First-principles data

compound & case & theory & remark & result \\
\hline
the gas-phase protolysis SiH3N(CH3)2 + CH3CH(CH3)OH → SiH2(N(CH3)2)(OCH(CH3)2) + H2 & - & r2SCAN-D4//ωB97X-D3(BJ) & the same calculation in ωB97M-V missed its lab check on activation energies & ΔH‡ (298 K, singlet path, vs. separated reactants) 93.7 kJ/mol \\
gas-phase protolysis Cu(dmap)2 + HN(CH3)2 → Cu(N(CH3)2)(dmap) + Hdmap & Hdmap: 1-dimethylamino-2-propanol, dmap: 1-dimethylamino-2-propoxide & PW6B95-D3(BJ)//ωB97X-D3(BJ) & the same calculation in ωB97M-V missed its lab check on activation energies; the saddle lies below the separated products & 298 K activation enthalpy for the doublet channel measured from the separated-reactant asymptote 41.8 kJ/mol \\
gas-phase proton-transfer reaction ZrCl2I2 + HI → ZrClI3 + HCl & - & PBE0-D3(BJ)//ωB97X-D3(BJ) & the same calculation in ωB97M-V missed its lab check on activation energies & ΔH‡ (298 K, singlet path, vs. separated reactants) 20.3 kJ/mol \\
gas-phase H2O activation by Pt(CH3)2(CO) through oxidative addition to yield PtH(CH3)2(OH)(CO) & - & r2SCAN-D4//ωB97X-D3(BJ) & the same calculation in ωB97M-V missed its lab check on activation energies & ΔH‡ (298 K, singlet path, vs. separated reactants) 83.6 kJ/mol \\
vapor-phase ligand metathesis of VOCl3 with SiH2Cl2 giving VH(O)Cl2 and SiHCl3 & - & CCSD(T)//ωB97X-D3(BJ) & not checked against measurements; its basis overbinds saddles with such heavy atoms, so the barrier is probably too low & ΔH‡ (298 K, singlet path, vs. separated reactants) 97.1 kJ/mol \\
the gas-phase protolysis Hf(CH3O)(OH)3 + H2O → Hf(OH)4 + CH3OH & - & r2SCAN-D4//ωB97X-D3(BJ) & the same calculation in ωB97M-V missed its lab check on activation energies; the saddle lies below the separated products & ΔH‡ (298 K, singlet path, vs. separated reactants) -25.1 kJ/mol \\
gas-phase proton-transfer reaction Hf(CH3O)3(OH) + H2O → Hf(CH3O)2(OH)2 + CH3OH & - & PBE0-D3(BJ)//ωB97X-D3(BJ) & the same calculation in ωB97M-V missed its lab check on activation energies; the saddle lies below the separated products & ΔH‡ (298 K, singlet path, vs. separated reactants) -17.7 kJ/mol \\
gas-phase proton-transfer reaction Al(CH3)2F + HF → Al(CH3)F2 + CH4 & - & ωB97M-V//ωB97X-D3(BJ) & this method missed its lab check on activation energies & ΔH‡ (298 K, singlet path, vs. separated reactants) -25.3 kJ/mol \\
gas-phase reaction TiEt4 + H2S → TiEt3(SH) + C2H6 & - & PBE0-D3(BJ) & not checked against measurements; the barrier from the reactants' complex may be much higher & enthalpy of activation, ΔH‡, at T = 298 K for a single step, with separated reactants as the zero of enthalpy 12.1 kJ/mol \\
the gas-phase protolysis CrO2Cl2 + H2O2 → CrO2(OOH)Cl + HCl & - & CCSD(T)//ωB97X-D3(BJ) & the same calculation in ωB97M-V missed its lab check on activation energies; its basis overbinds saddles with such heavy atoms, so the barrier is probably too low & ΔH‡ (298 K, singlet path, vs. separated reactants) 61.4 kJ/mol \\
gas-phase reaction between SiCl4 and GeH2 yielding the insertion product GeH2ClSiCl3 & - & CCSD(T)//ωB97X-D3(BJ) & the same calculation in ωB97M-V missed its lab check on activation energies; its basis overbinds saddles with such heavy atoms, so the barrier is probably too low & ΔH‡ (298 K, singlet path, vs. separated reactants) 13.7 kJ/mol \\
vapor-phase ligand metathesis of SiBr4 with SiCl4 giving SiBr3Cl and SiBrCl3 & - & PBE0-D3(BJ)//ωB97X-D3(BJ) & not checked against measurements & ΔH‡ (298 K, singlet path, vs. separated reactants) 198.2 kJ/mol \\